Computed values

Formula & System & Theory & Remark & Isotropic ⁸⁹Y hyperfine coupling a [MHz] & Axial ⁸⁹Y hyperfine coupling b (A∥ = a + 2b) [MHz] \\
\hline
bixbyite Y₂O₃ & Hf_Y, charge 0, spin 1/2, on the Y site with 6 O at a mean 2.28 Å, about C1 symmetry, nucleus: Y with 6 O at 2.24 to 2.38 Å, 3.81 Å from the atom with the most spin & DD-PBE0 on HSE06 geometries & hardly checked against measurements for such a metal; the orbital term is left out, and may be large; the isotropic part lacks core polarization & -22.1 & -2.69 \\